NiCu₂ (space group P-3m1) by vdW-DF2 -> density of states within about 0.2 eV of the Fermi level 0.648 states/eV per atom, mean Fermi velocity 4.526 10⁵ m/s
Sr₂CaSnSe₄ (space group P2/m) by PET-MAD-S 1.6 (machine-learned potential) -> shear modulus (Hill average) 30.95 GPa, Young's modulus (Hill average) 76.45 GPa, highest zone-centre vibration of the computed cell 207.8 cm⁻¹, Poisson's ratio (Hill average) 0.235, longitudinal speed of sound in a polycrystal 4.370 km/s, transverse speed of sound in a polycrystal 2.572 km/s